Calculated properties

r2SCAN meta-GGA run on orthorhombic Ni₃Sr₄O₁₀ in Pbca, no. 61 finished: E_f = -2.05 eV atom⁻¹
r2SCAN meta-GGA run on trigonal Be₂B₇N₇Te₂ in P3, no. 143 finished: E_f = -1.15 eV atom⁻¹
r2SCAN meta-GGA run on orthorhombic TiIn₂ZnO₆ in Pmmn, no. 59 finished: E_f = -2.24 eV atom⁻¹
r2SCAN meta-GGA run on rhombohedral Mg₂Sr₂As₂Se in R3̄m, no. 166 finished: E_f = -1.51 eV atom⁻¹
r2SCAN meta-GGA run on hexagonal ReNaN₂ in P6₃/mmc, no. 194 finished: E_f = -0.50 eV atom⁻¹
r2SCAN+rVV10 run on tetragonal vanadium(V) fluoride (VF₅) in P4̄, no. 81 finished: E_f = -2.92 eV atom⁻¹ [experimental value: VF5 (orthorhombic, Pnma): formation enthalpy = -1481 kJ/mol]
r2SCAN meta-GGA run on monoclinic Ti₃YO₆ in C2/m, no. 12, no spin finished: E_f = -3.28 eV atom⁻¹
r2SCAN meta-GGA run on CaSn2F9 in P1 finished: E_f = -3.07 eV atom⁻¹
r2SCAN meta-GGA run on CaNi4Sn2 in I4/mcm finished: E_f = -0.32 eV atom⁻¹
r2SCAN+U run on monoclinic V₂PbCaO₈ in C2/m, no. 12 finished: E_f = -2.28 eV atom⁻¹
r2SCAN+U run on triclinic cupric tungstate finished: E_f = -1.74 eV atom⁻¹ [experimental value: formation enthalpy = -1105 kJ/mol (298 K)]
r2SCAN+rVV10 run on orthorhombic InSr₄As₃Te in Pbam, no. 55 finished: E_f = -1.34 eV atom⁻¹
r2SCAN meta-GGA run on Ti2WO7 in C2/m finished: E_f = -2.84 eV atom⁻¹
r2SCAN meta-GGA run on monoclinic AlMg₁₁GdSi₁₁O₃₆ in Pm, no. 6 finished: E_f = -2.85 eV atom⁻¹
r2SCAN meta-GGA run on LaPr3Ga4O12 in Pm finished: E_f = -2.92 eV atom⁻¹
r2SCAN meta-GGA run on tetragonal Rh₅Sc₃B₂ in P4/mbm, no. 127 finished: E_f = -0.94 eV atom⁻¹
HSE06 hybrid DFT run on trigonal GaBiTeO₆ in P3̄1c, no. 163 finished: E_f = -1.34 eV atom⁻¹
r2SCAN meta-GGA run on Y2Ti(AsF6)4F6 in C2/m finished: E_f = -2.90 eV atom⁻¹
r2SCAN meta-GGA run on monoclinic Sn₃Pt₁₁Rh₁₄ in C2/m, no. 12 finished: E_f = -0.12 eV atom⁻¹
r2SCAN meta-GGA run on tetragonal Pd₆LaLiB in P4₂/mmc, no. 131 finished: E_f = -0.63 eV atom⁻¹
r2SCAN meta-GGA run on ZrS in P4/nmm finished: E_f = -1.66 eV atom⁻¹
r2SCANh run on orthorhombic Ra₂Ba₂O₇ in Pmma, no. 51 finished: E_f = -2.12 eV atom⁻¹
HSE06 hybrid DFT run on Sr3Gd(BO3)3 in R-3 finished: E_f = -3.01 eV atom⁻¹
r2SCAN+rVV10 run on hexagonal vanadium(IV) sulfide (VS₂) in P6̄2c, no. 190 finished: E_f = -1.04 eV atom⁻¹